DFT results

CdBe2Se3 (space group Cmc2_1), temperature: 600, bands: hse06, carriers: holes, doping: 19 by AMSET without the carriers' screening of phonons (r2SCAN's bands fitted to HSE06's, with spin-orbit coupling) → AMSET-predicted Seebeck coefficient α at n_h = 10¹⁹ cm⁻³ and T = 600 K 385 uV/K, maximum p-type power factor at 600 K from AMSET 8.7 μW/(cm K²), p-type PF_max (AMSET, best axis, 600 K) 9.6 μW/(cm K²), AMSET peak σS² along the most favorable axis divided by σS² along the least favorable axis at equal p-type doping and 600 K 1.3, ZT_max (p-type, T = 600 K, κ_ph assumed) 0.37